Calculated properties

Task: estimate the HSE06 result for SrTi3O7 in P21/m, monoclinic.
Answer: magnetization M 0.00 μB/atom

Task: estimate the r2SCAN result for ScCu2As2 in P-3m1, trigonal.
Answer: magnetization M 0.00 μB/atom

Q: What does r2SCAN+rVV10 give for Ti2Ni2In in P42/mnm?
A: The magnetization M is 0.00 μB/atom.

Q: What does r2SCAN give for Y2WO6 in I-42m?
A: The magnetization M is 0.00 μB/atom.

Task: estimate the r2SCAN result for TiNiGe in Pnma, orthorhombic.
Answer: magnetization M 0.00 μB/atom

Q: What does r2SCAN give for MnRu3Si8 in C2/m, monoclinic?
A: The magnetization M is 0.00 μB/atom.

Q: What does r2SCAN+rVV10 give for CdAlBiTe in R3m, rhombohedral?
A: The magnetization M is 0.00 μB/atom.

Task: estimate the r2SCAN result for Ti3SnO8 in P2.
Answer: magnetization M 0.00 μB/atom